First-principles data

- WPt₄ (space group C2/m): mBEEF density of electronic states g(E) within roughly 0.4 eV on either side of the Fermi level 0.833 states/eV per atom
- ZrNbMo (space group Imma): DFT (r2SCAN) density of electronic states g(E) within roughly 0.4 eV on either side of the Fermi level 1.055 states/eV per atom
- Bi3Te2Se (space group P-3m1), neutral Te vacancy (site 2 of 2), 36-atom cell: r2SCAN+rVV10 mean outward NN displacement Δr around the defect -0.166 angstrom, maximum host-atom displacement Δr_max 0.171 angstrom
- VMoSb₄ (space group Cm), niobium atom occupying a molybdenum lattice site, 1 of 6 replaced: DFT (r2SCAN) a-axis length 10.07 angstrom, lattice constant b 3.630 angstrom, unit-cell parameter c 8.125 angstrom, average distance from the impurity site to the 9 nearest atoms 2.898 angstrom, lattice volume change on a per-atom basis 0.564 %
- V6MoAl (space group Pm-3): BEEF-vdW density of electronic states g(E) within roughly 0.4 eV on either side of the Fermi level 1.131 states/eV per atom
- Ti3NbFe2 (space group P4/mmm): DFT (LDA) density of electronic states g(E) within roughly 0.2 eV on either side of the Fermi level 0.704 states/eV per atom
- AgAuCl₄, neutral chlorine-on-gold antisite in a sheet, 36-atom supercell, elemental reference states: DFT-PBEsol formation enthalpy 2.0 eV
- VW₃CN₃ (space group P3m1): PET-MAD-S 1.6 (machine-learned potential) G_Hill 162.0 GPa, isotropic Young's modulus in the Voigt–Reuss–Hill (VRH) scheme 414.8 GPa, single-crystal elastic constant C11 526.6 GPa, single-crystal elastic constant C12 180.4 GPa, single-crystal elastic constant C13 188.6 GPa, single-crystal elastic constant C33 681.1 GPa
- Ta₂Cr₂O₁₁ (space group R3̄m): HSE06+D3 calculated Eg 3.2 eV
- HfZr₃S₆Se₂ (space group P2/m), tellurium atom occupying a selenium lattice site, 25% Te doping: HSE06+D3(BJ) calculated widest band gap in the vicinity of the Fermi level 0.590 eV, calculated E_LUMO − E_HOMO 0.590 eV
- Pt₅Ni (space group Pm): hybrid DFT (HSE06) (remark: doubtful) density of electronic states g(E) within roughly 0.4 eV on either side of the Fermi level 0.533 states/eV per atom, spin polarisation in the vicinity of the Fermi level -0.96 %, largest local magnetic moment (spin contribution) 1.528 μ_B
- In₂AlF₅ (space group C2/c), thallium atom occupying an indium lattice site, 1 of 8 replaced: hybrid DFT (HSE06) (remark: doubtful: the cells may differ in a second way, such as a distortion that only some of them made, so their differences needn't come from the stated change) calculated widest band gap in the vicinity of the Fermi level 2.938 eV, calculated E_LUMO − E_HOMO 2.938 eV